Computed values

compound, symmetry, functional, zero-frequency electronic refractive index, ε_inf, refractive index n (λ = 589 nm), long-wavelength birefringence, birefringence at a wavelength of 589 nm, direct-transition absorption onset at α = 1 × 10⁴ cm⁻¹ [eV]
C14H8N2O6U, "P-1, No. 2", r2SCAN+rVV10 shifted to the HSE06 gap, 1.94, 3.76, 2.05, 0.680, 0.882, 2.82